Simulation summary

1. 4H-SiC (P63mc), C on Si's site next to Cl on C's site, 4H polytype, charge +2, spin 1/2, on the hexagonal site of Si and the quasi-cubic site of C, about Cs symmetry: DD-PBE0 on HSE06 geometries total spin-up minus spin-down population of the C atoms 0.69 electrons, total spin-up minus spin-down population of the Cl atoms 0.02 electrons, total spin-up minus spin-down population of the Si atoms 0.29 electrons